With band alignment in G0W0 (on r²SCAN's bands), we obtain for the (111) surface of KNaGa2Te4 (C2/c) (against: water) (remark: a learned potential puts a cut that couldn't be used 0.07 J/m² lower) a G0W0 ionization potential of 5.74 eV, an electron affinity χ at the G_0W_0 level of 3.34 eV, a height of the G0W0 conduction band minimum above the proton reduction level at pH 7 of 0.68 eV, a G0W0 driving force for oxygen evolution at pH 7 of 0.49 eV and a limiting driving force for water splitting at pH 7 on the most stable surface (G0W0) of 0.49 eV.
With band alignment in G0W0 (on r²SCAN's bands), we obtain for the (131) surface of As2Se5 (Fdd2) (remark: from the mean of two faces 0.6 eV apart) a G0W0 ionization potential of 6.34 eV and an E<sub>vac</sub> − E<sub>CBM</sub> (G0W0, most stable face) of 3.57 eV.
With band alignment in G0W0 (on r²SCAN's bands), we obtain for the (110) facet of holmium stannate (Ho<sub>2</sub>Sn<sub>2</sub>O<sub>7</sub>) (Fd-3m, cubic) (remark: 4f levels left out) a G0W0 ionization potential of 7.27 eV and an E<sub>vac</sub> − E<sub>CBM</sub> (G0W0, most stable face) of 2.07 eV.
With band alignment in G0W0 (on r²SCAN's bands), we obtain for AlGa<sub>3</sub>O<sub>16</sub>Sm<sub>4</sub>Sr<sub>4</sub>(01-1) (P1, triclinic) (remark: about 0.7 eV more on a face of like energy; 4f levels left out) a G0W0 ionization potential of 7.13 eV, an electron affinity χ at the G_0W_0 level of 0.98 eV, a G0W0 hole injection barrier from CdTe at the lowest-energy surface of 0.84 eV and a limiting band-offset barrier for carriers from CdTe (G₀W₀) of 0.84 eV.
With band alignment in G0W0 (on r²SCAN's bands), we obtain for LaNaTe<sub>2</sub>(0001) (R-3m, rhombohedral) (remark: about 1.2 eV more on a face of like energy) a G0W0 ionization potential of 4.59 eV and an E<sub>vac</sub> − E<sub>CBM</sub> (G0W0, most stable face) of 2.17 eV.
With band alignment in G0W0 (on r²SCAN's bands), we obtain for AlCaGeN<sub>3</sub>(101) (P2<sub>1</sub>, monoclinic) a G0W0 ionization potential of 6.44 eV and an electron affinity χ at the G_0W_0 level of 1.37 eV.
Calculations on BiO<sub>4</sub>Sc(101) (P2/c, monoclinic) with band alignment in G0W0 (on r²SCAN's bands) (remark: about 1.3 eV less on a face of like energy) yield a G0W0 ionization potential of 8.03 eV and an E<sub>vac</sub> − E<sub>CBM</sub> (G0W0, most stable face) of 5.28 eV.
With band alignment in G0W0 (on r²SCAN's bands), we obtain for Ac<sub>2</sub>FrSbTe<sub>2</sub>(0001) (P-3m1, trigonal) a G0W0 ionization potential of 2.64 eV and an E<sub>vac</sub> − E<sub>CBM</sub> (G0W0, most stable face) of 0.95 eV.